Simulation summary

Mg solute atom at the Σ3 (112) symmetric tilt grain boundary about [1-10] in fcc Al, areal solute density 1/0.78 nm⁻² | r²SCAN (remark: this method missed its lab check) | E_seg at the most favorable segregation site, relative to a substitutional site in bulk Al (negative if bound): -0.23 eV